Calculated properties

Task: estimate the r2SCAN+rVV10 result for Li on Pb's site in galena (PbS) (Fm-3m).
Answer: shortest Li–S separation, defect charge -1 2.56 angstrom and Li displacement from the ideal lattice site, charge state -1 0.51 angstrom